Calculated properties

## non-crystalline In–Ga–Zn oxide with [In]:[Ga]:[Zn] = 3:1:2, hydroxyl's O at interstitial H (charge -1; with two electrons trapped on metals)
LAK ΔSCF on r2SCAN geometries results
remark: a learned potential made the glass; without the cell's charged background, about 0.2 eV higher per unit of positive charge; most sites may ionize in a larger cell; some sites aren't minima in HSE06; some sites include a lasting rearrangement of the glass; most sites are probably less stable than at charge +1
core-level O 1s binding-energy shift (relative to its element's mean in the defect-free film, mean over 20 sites): 1.42 eV
core-level O 1s binding-energy shift (relative to its element's mean in the defect-free film, lowest of 20 sites): 0.48 eV
core-level O 1s binding-energy shift (relative to its element's mean in the defect-free film, highest of 20 sites): 2.48 eV
core-level O 1s binding-energy shift (relative to its element's mean in the defect-free film, mean over the 6 sites where it's bonded to 2 In and 1 Zn): 1.66 eV
core-level O 1s binding-energy shift (relative to its element's mean in the defect-free film, mean over the 3 sites where it's bonded to 1 In and 1 Ga): 1.54 eV

## single iron adatom on suspended monolayer WSe2 (1H polytype) without defects
HSE06+rVV10 on r2SCAN+rVV10 geometries results
remark: not checked against measurements; the saddle is unconfirmed; assumes that the spin changes freely
barrier to pass through the sheet from where it lands: 0.43 eV

## C (Fd-3m), decohesion between adjacent (110) planes, cut between atomic planes 1.26 Å apart
r2SCAN+rVV10 on r2SCAN geometries results
remark: not checked against measurements
relaxed work of separation (both faces together, in the 1×1 cell): 11.99 J/m²
rigid work of separation (both faces together, unrelaxed): 14.76 J/m²
peak traction (in rigid separation, estimated at r2SCAN's peak opening): 132.2 GPa

## initially clean MgO(100) with 11.4 adsorbed HCl molecules per nm², 1.41 nm² cell
r2SCAN+rVV10 results
remark: a rebuilt layer, which a real surface needn't reach
shift of the vacuum level from the unmodified surface (against the potential deep in the slab): 2.97 eV

## reaction TiCp2* → Ti(cyclo[CCHCHCHCH])(Cp)* + H* on Si-terminated C54-TiSi2(111)
r2SCAN+rVV10//rev-vdW-DF2 results
remark: this method puts whole depositions too far uphill
reaction energy (each species adsorbed separately): -0.50 eV

## α-cristobalite SiO2(101) with 4.9 Q³ silanols/nm², C atom (in C3H9AlNO; bonded to H, O and 2 C) of the adsorbed product of the step O-AlMe(OiPr)* + NH3 → O-Al(NH2)(OiPr)* + CH4 (earlier: AlMe2(OiPr) monomer binds at O-H and loses Me as CH4), coverage 0.61 per nm²
HSE06 ΔSCF on r2SCAN+rVV10 geometries results
remark: not checked against measurements; the product may have lower forms
core-level C 1s binding-energy shift (relative to C bonded to H, O and 2 C in gaseous AlMe2(OiPr)): 0.07 eV

## WO2/W(110)
rev-vdW-DF2 results
shortest bond from adsorbate W to surface W: 2.56 Å
shortest bond from adsorbate O to surface W: 1.96 Å
W-O bond length within the adsorbate: 1.92 Å

## breakdown of CC(O)O already adsorbed on rhodium (211) into CO2* and adsorbed C
r2SCAN+rVV10//rev-vdW-DF2 results
remark: not checked against measurements; the slab's lower magnetic state isn't used
reaction energy (each species adsorbed separately): -0.57 eV

## non-crystalline In–Ga–Zn oxide with [In]:[Ga]:[Zn] = 1:2:1, In atom (bonded to 7 O; to 6 O without the defect; 2.63 Å from the defect) at interstitial H (charge -1; as a hydroxyl; nearest metals Ga at 2.5 Å, Ga at 2.6 Å, Ga at 2.6 Å, Ga at 2.6 Å and In at 2.6 Å)
HSE06 on r2SCAN geometries results
remark: such values missed their lab check, which had only other elements; a learned potential made the glass; metals trap two of the electrons, and in HSE06 such forms are almost never as stable as charge +1
quadrupole coupling C_Q of ¹¹⁵In: 248 MHz

## C2H5 adsorbed on (110)-oriented, Al/Ni-terminated NiAl after prior adsorption of 4.3 CN per nm², 0.94 nm² cell
RPBE//rev-vdW-DF2 results
remark: the same calculation in rev-vdW-DF2 missed its lab check on clean surfaces; the search may have missed a lower arrangement of the layer
formation energy (against CH4(g) and H2(g)): 2.08 eV
change in adsorption energy from the clean surface (positive if weaker): -0.01 eV

## Ru(C2H4)/Ru(10-11)
rev-vdW-DF2 results
remark: this method missed its lab check
formation energy (against Ru(s), CH4(g) and H2(g)): 1.63 eV

## amorphous InGaZnO4 with a low mass density of 4.75 g cm⁻³, O atom (bonded to 2 In and 1 Ga; 3.08 Å from the defect) at an O vacancy holding one H (charge -1; as H on metal; the missing O was bonded to 2 In and 1 Ga; nearest metals Ga at 1.8 Å, In at 2.2 Å, Zn at 2.7 Å, Ga at 3.0 Å and In at 3.2 Å)
LAK on r2SCAN geometries results
remark: such values missed their lab check; a learned potential made the glass; it may ionize in a larger cell; metals trap two of the electrons, and in HSE06 such forms are almost never as stable as charge +1
quadrupole coupling C_Q of ¹⁷O: 4.82 MHz

## a regular O atom near the interface of amorphous Al2O3 on amorphous InGaZnO4, 1.6 Å into the amorphous InGaZnO4 from interface 2, total charge +1, reaction: O-H → H on another O, sought towards the channel's middle
HISS results
remark: one path at one site in one model; an end point may not be fully relaxed; may include a change elsewhere in the stack; the reactants have a lower arrangement; the products have a lower arrangement; not checked against measurements
reaction energy (final less initial state): -0.41 eV

## reaction Si(CH3)3(N(C(CH3)(NCH3))(CH3))* → Me-amd* + Si(CH3)3* on Ir(111), Me-amd: N,N'-dimethylacetamidinate
harmonic transition-state theory on RPBE//rev-vdW-DF2 results
log10 of the backward rate constant in s⁻¹ (300 °C, per site at unit coverages): -9.7
log10 of the reaction probability per collision from the gas (300 °C): -22.1

## wurtzite BeO, arsenic dopant on an oxygen site, charge -1, no free-carrier scattering, 1e20 defects/cm³, 300 K, relaxation-time approximation
HSE06 (partly with r2SCAN force constants) + T-matrix and Boltzmann transport results
remark: the same calculation in r2SCAN missed its lab check on dopants that give free carriers; the defect's scattering is probably a little low; the change in the bonds probably reaches beyond the atoms calculated
phonon frequency (below which 50% of the heat is carried): 9.5 THz
phonon mean free path (below which 50% of the heat is carried): 34 nm

## BH2N(CH3)2(a) → BHN(CH3)2(a) + H(a) on the Mo(321) facet
rev-vdW-DF2 results
remark: this method missed its lab check
activation barrier from the adsorbed reactant: 0.21 eV
energy of the transition state relative to the gas-phase reactant: -2.14 eV

## polar orthorhombic (Pca21) Hf0.5Zr0.5O2 with Ga on 6.25% of the cation sites and F on 3.12% of the anion sites, stress-free, one quasi-random Hf15Zr15Ga2O62F2 cell, single domain, axis 1 the long one and 3 along the polarization as counted from fluorite
HSE06 results
remark: not checked against measurements
elastic constant C44: 84 GPa
elastic constant C55: 67 GPa
elastic constant C66: 109 GPa

## HCl-modified α-Al2O3(0001) (7.3 molecules/nm² adsorbed on the bare surface), removal of one surface atom as H2O(g), 1.37 nm² cell
rev-vdW-DF2//r2SCAN+rVV10 results
remark: not checked against measurements; a rebuilt layer, which a real surface needn't reach; an upper bound
removal energy (at the easiest site found, with any ligands taken from the surface): 2.05 eV

## rutile O2Sn (P4_2/mnm), niobium dopant on a tin site, charge +1, no free-carrier scattering, 1e20 defects/cm³
r2SCAN + T-matrix and Boltzmann transport results
remark: this method missed its lab check on dopants that give free carriers; the defect's scattering is probably a little low; the change in the bonds probably reaches beyond the atoms calculated
mean phonon-defect scattering rate (1.5 THz): 0.36 ns⁻¹
mean phonon-defect scattering rate (2 THz): 1.9 ns⁻¹
mean phonon-defect scattering rate (3 THz): 36 ns⁻¹
mean phonon-defect scattering rate (4 THz): 30 ns⁻¹
mean phonon-defect scattering rate (6 THz): 26 ns⁻¹
mean phonon-defect scattering rate (8 THz): 71 ns⁻¹

## transfer of one H atom from adsorbed cyclo[CH(CH2CH3)CH2CH2CH2CH2] to the surface, giving cyclo[C(CH2CH3)CH2CH2CH2CH2]*, on the aluminum-terminated (100) facet of RuAl
r2SCAN+rVV10//rev-vdW-DF2 results
remark: the same calculation in rev-vdW-DF2 missed its lab check
activation barrier from the adsorbed reactant: 1.65 eV
energy of the transition state relative to the gas-phase reactant: 1.08 eV

## diamond-cubic Ge, hafnium substitutional
r²SCAN results
distance from the Hf atom to its nearest neighbour, Ge (charge 0): 2.64 Å
displacement of the Hf atom from the lattice site (charge 0): 2.09 Å
distance from the Hf atom to its nearest neighbour, Ge (charge -1): 2.63 Å
displacement of the Hf atom from the lattice site (charge -1): 2.17 Å

## Si substituting for Co at the coincidence interface of Si-terminated CoSi2(111) with two sheets of graphene, one antisite atom per 1.10 nm², matched at 3:7 surface cells, rotated by 10.9°, graphene strained by 0.1% and 0.1%
rev-vdW-DF2 results
remark: not checked against measurements; an idealized interface, with no sites tried inside the graphene
segregation energy from a substitutional site in bulk CoSi2 (negative if bound) (most stable site): -1.26 eV

## half-Heusler MgPtSb (F-43m), (110) top surface, current in that plane and perpendicular to [1-10], single crystal with fully diffuse surfaces
r2SCAN + a Boltzmann size-effect model results
remark: not checked against measurements; its bulk resistivity comes from a calculation that missed its lab check
square-wire resistivity at 295 K (5 nm wide): 32.6 μΩ cm
square-wire resistivity at 295 K (10 nm wide): 22.3 μΩ cm
square-wire resistivity at 295 K (20 nm wide): 16.8 μΩ cm

## diffusion of the Al vacancy along the coincidence interface of RuAl(110) with Si-terminated 3C-SiC(111), matched at 13:20 surface cells, rotated by 16.1°, SiC strained by 0.8% and -1.3%
PBEsol results
remark: the same calculation in r2SCAN missed its lab check; an idealized interface; not relaxed in its magnetic state
migration barrier in the easiest direction minus the bulk's: 0.11 eV
migration barrier in the easiest direction minus the bulk's, plus the segregation energy: -1.37 eV

## gas-phase reaction Te(NMe2) → Te + NMe2
PBE0-D3(BJ) results
remark: not checked against measurements; spin-orbit coupling is treated only roughly
bond dissociation enthalpy at 298 K: 187.4 kJ/mol
reaction entropy at 298 K and 1 bar: 131 J/(mol K)

## short-circuited Rh(111)/Hf0.5Zr0.5O2(111)/Rh(111) capacitor with the film in the ferroelectric Pca2_1 phase, 8 cation planes thick, ordered alloy, fcc Rh strained to fit the film, abrupt single-domain model, polarization counted from cubic fluorite
r2SCAN+rVV10 results
remark: not checked against measurements
lower principal strain of the electrode to fit the film (positive if tensile): 0.5 %
higher principal strain of the electrode to fit the film (positive if tensile): 3.2 %

## amorphous Si3N4 with surface densities of 4.3 NH2 and 4.3 NH per nm², reaction [C6H4N3]* + Mo(CO)6 → [C6H4N3]Mo(CO)5* + CO at a full inhibitor layer of benzotriazole (bound by benzotriazole + NH2* → C6H4N3* + NH3; 3.4 per nm²), 1.16 nm² cell, gas at 10 Pa
transition-state theory on rev-vdW-DF2//r2SCAN+rVV10 results
remark: not checked against measurements; its edge-sharing tetrahedra may be unusually reactive; one patch of a glass that a learned potential made; other bonds change too; the slab has a lower form; with estimated vibrations
Arrhenius activation energy of the reaction from the adsorbed state (250 °C): 1.79 eV
log10 of the rate constant of the reaction from the adsorbed state in s⁻¹ (250 °C): -5.0
log10 of the reverse rate constant in s⁻¹ (250 °C): 7.1
log10 of the reaction probability per collision (250 °C): -17.7

## RuO4 adsorbed on amorphous Si2N2O with 1.7 NH2, 3.4 OH and 3.4 NH per nm², coverage 0.85 per nm², reacted: RuNO4H2 (with NH2 from the surface, on Si)
rev-vdW-DF2//r2SCAN+rVV10 results
remark: not checked against measurements; one small patch, and a learned potential made the glass; the surface is metastable, as it has a lower form; other products may be lower
reactive adsorption energy from the gas (negative if exothermic): -0.22 eV

## hydroxylated monoclinic ZrO2(-111), with 4.5 bridging OH per nm², C atom (bonded to 3 H and C) of intact adsorbed acetic acid, coverage 0.75 per nm²
r2SCAN on r2SCAN+rVV10 geometries results
remark: at best metastable, as a reacted form is lower; a bond of the surface opens
Bader charge of C (ground state): -0.02 e
Bader charge of C (with the core hole, counting its charge): -1.14 e
adsorbate's gain of Bader electrons with the core hole (which overstates the charge transfer): 0.11

## polar orthorhombic (Pca21) Hf0.5Zr0.5O2 with La on 6.25% of the cation sites and F on 3.12% of the anion sites, stress-free, one quasi-random Hf15Zr15La2O62F2 cell
HSE06 results
mean static permittivity (at fixed strain): 23.5
static permittivity along the long axis a (at fixed strain): 19.9
static permittivity along b (at fixed strain): 25.3
static permittivity along the polar axis c (at fixed strain): 25.4

## the aqueous equilibrium [Ca(H2O)9]²⁺ + C2O4²⁻ ⇌ [Ca(C2O4)(H2O)6] + 3 H2O, ligand, in any protonation state: oxalate
ωB97M-V/SMD//B3LYP-D4 with no outer waters results
remark: this method missed its lab check; the method's mean absolute error on like measurements is 8.1 log units
log10 of the binding constant at 25 °C: 12.6
standard Gibbs energy of reaction at 25 °C: -71.7 kJ/mol

## V_O filled by one H in amorphous In-Zn-O, In:Zn = 2:1, charge -1, with H bonded to Zn at 1.62 Å, Zn at 1.67 Å, and 2.57 Å from the nearest O
r²SCAN results
remark: a learned potential made the glass; this method's wavenumbers just missed their lab check
highest harmonic wavenumber of H: 1592 cm-1
Bader charge of H: -0.42 e